| Compound | Space group | Functional | Volume [Å³ per atom] |
|---|---|---|---|
| NpBr3F | Ima2 | r2SCAN+rVV10 | 28.0 |
| HfVIrAl | F4̄3m, No. 216 | r2SCAN | 15.8 |